Computed values

crystal & space group & case & method & heat of solution of selenium on the carbon sublattice [eV] & solution energy of Se on the C site at saturation [eV] & misfit volume of substitutional selenium on the carbon sublattice [Å^3] \\
\hline
B1 tantalum carbide & - & Se as a dilute alloying solute & DFT-PBEsol & 3.27 & 4.20 & 13.6 \\
ZrTa5C6 & C2/m & Se as a dilute alloying solute & DFT (r2SCAN) & 2.61 & 4.10 & 14.6 \\
Zr2GaC MAX phase & - & Se as a dilute alloying solute & DFT (r2SCAN) & -0.70 & 2.22 & 12.8 \\
V5Ga2C3 & R-3m & Se as a dilute alloying solute & DFT (r2SCAN) & 3.29 & 4.51 & 14.5 \\
rock-salt TiC & Fm-3m & dilute Se solute & DFT (r2SCAN) & 0.58 & 2.48 & 13.6 \\
HfTa2C2 & Immm & Se as a dilute alloying solute & DFT (r2SCAN) & 2.18 & 4.65 & 13.2 \\